When Ag6ScF12 (No. 148) is calculated with r2SCAN+rVV10, the density ρ is 5.57 g/cm3, the signed distance to the hull of all other phases (positive above) is 22 meV per atom and the cohesive energy per atom is 3.68 eV per atom. We ran DFT-HSE06 on NaPrMo2O8 (No. 82) (remark: 4f levels left out) and found that its calculated E_g is 4.90 eV. We ran DFT-r2SCAN on a (001)-oriented Hf2Ni4Cu3 surface (No. 12) (no spin) and found that its E_surf is 1.96 J/m^2. When a substitutional nitrogen impurity at the selenium site (N_{Se}) in hexagonal ZnSe is calculated with the study of a defect (r2SCAN, against HSE06's band edges), the defect formation energy (DFE) with E_F at the center of the band gap, under defect-favoring growth conditions is 1.63 eV. We ran DFT-r2SCAN on the (100) surface of V5Si4 (P41212) and found that its E_surf is 2.11 J/m^2. When Zr4Co2In5 (P2/m) is calculated with DFT-r2SCAN, the bulk modulus B is 100 GPa. We ran DFT-PBEsol on alpha-WB and found that its shear elastic modulus is 217 GPa and its elastic modulus is 542 GPa. In experiments on WB (β, orthorhombic Bf CrB-type, Cmcm), the Young's modulus is 608 GPa. We ran r2SCAN+rVV10 on InI2Br (No. 1) and found that its formation enthalpy is -0.74 eV per atom.